* NH-terminated TiN(111) (1 ML of NH on the sites of the next N layer), C atom (in C2H6In; bonded to 3 H and In; one of 2 alike) of the adsorbed product of the step N-H* + InMe3 → N-InMe2* + CH4, adsorbed at a surface density of 1.08 × 10¹⁴ per cm²: r²SCAN on r²SCAN+rVV10 geometries (remark: an idealized termination; the product may have lower forms) Q_Bader of C (ground state) -0.41 e, range of initial-state C 1s core-level shifts among like atoms (max − min) 0.07 eV
* a-Ta2O5 with OH coverage of 4.7 nm⁻², C atom (in C4H13N2OTi; bonded to 3 H and N; C-N 1.44 Å; one of 2 alike) of the adsorbed product of the step O-Ti(NMe2)3* + H2O → O-Ti(NMe2)2(OH)* + HNMe2 (earlier: Ti(NMe2)4 binds at O-H and loses NMe2 as HNMe2), adsorbed at a surface density of 0.79 × 10¹⁴ per cm²: r²SCAN on r²SCAN+rVV10 geometries (remark: one small patch, and a learned potential made the glass; the surface is metastable, as it has a lower form; the product may have lower forms) Q_Bader of C (ground state) 0.36 e, final-state Bader charge of C, including the core-hole charge -0.73 e, Bader electrons gained by the adsorbate upon core-hole creation (overestimates the charge transfer) 0.17, range of initial-state C 1s core-level shifts among like atoms (max − min) 0.10 eV